When TiGe2 on O-terminated diamond(001) is calculated with DFT-r2SCAN, the interfacial energy is -2.99 J/m2.
When the LaPd5/AlGaAs2 (110) interface is calculated with DFT-r2SCAN, the interfacial energy is 0.03 J/m2.
When the MgAu/Si (001) interface is calculated with DFT-r2SCAN, the interfacial energy is 0.89 J/m2.
When the CrP2/Si (111) interface is calculated with DFT-r2SCAN, the interfacial energy is 1.30 J/m2.
When the Ti5Si3/Si (110) interface, with interfacial Li is calculated with DFT-r2SCAN, the interfacial energy is 0.64 J/m2.
We ran DFT-r2SCAN on HfRh3 on c-BN(001) and found that its interfacial energy is 3.82 J/m2.
We ran DFT-r2SCAN on the VN/diamond (111) interface and found that its interfacial energy is 3.17 J/m2.
We ran DFT-r2SCAN on the ZrMo2/Ga2AsP (001) interface and found that its interfacial energy is 0.24 J/m2.